First-principles data

boron-containing Σ = 3 (112)[1-10] symmetrical tilt boundary in face-centred cubic Rh, number of solute atoms per unit GB area = 1.41 nm⁻² by RPBE (remark: the same calculation in r2SCAN missed its lab check) => ΔE_seg of the lowest-energy segregation site vs. the most stable bulk Rh site (negative = favourable) -0.95 eV